RPBE run on Ag diffusion within the Σ5 symmetric tilt grain boundary with (210) boundary plane and [001] tilt axis in fcc Cu (remark: the same calculation in r2SCAN missed its lab check) finished: energy of Ag in the substitutional position above its ground-state configuration there = 0.00 eV, energy difference between the substitutional Ag–vacancy pair on Cu sites and the most stable state of Ag there = 0.08 eV, excess energy of interstitial or interstitialcy Ag over the most favorable Ag state there = 0.22 eV
r2SCAN meta-GGA run on Ag diffusion along the Σ9 (221)[1-10] symmetric tilt grain boundary in fcc Au (remark: this method missed its lab check) finished: energy of Ag in the substitutional position above its ground-state configuration there = 0.00 eV, energy difference between the substitutional Ag–vacancy pair on Au sites and the most stable state of Ag there = 0.40 eV, excess energy of interstitial or interstitialcy Ag over the most favorable Ag state there = 0.79 eV